Calculated properties

B3LYP-D4/C-PCM with 12 explicit outer waters gives [Mo(C₂H₄O₇P₂)(H₂O)₄]− in water (octahedral, quartet, ligand bound by 2 phosphoryl O, protonated at alcohol O; ligand, in any protonation state: 1-hydroxyethane-1,1-diphosphonate) an average bond distance between Mo and the phosphoryl O of the ligand of 2.083 Å, an average Mo–O distance to the coordinated water molecules of 2.163 Å, a nHB donated to outer-shell waters of 5 and a number of hydrogen bonds accepted from outer-sphere water molecules of 9.